DFT results

crystal & functional & remark & Sc-I distance in the transition state (breaking bond) [Å] & Al-I distance in the transition state (forming bond) [Å] & magnitude of the transition state's imaginary frequency (rigid slab) [cm-1] & zero-point correction to the forward barrier [eV] \\
\hline
Langmuir–Hinshelwood reaction between Al(CH$_3$CH(CH$_2$)CH$_3$)2* and ScI$_3$* yielding Al(CH$_3$CH(CH$_2$)CH$_3$)2I* and ScI$_2$* on the Al/Sc-terminated Al$_3$Sc(111) slab & rev-vdW-DF2 & close to its periodic image, so may depend on the cell's size & 6.18 & 3.05 & 85 & -0.01 \\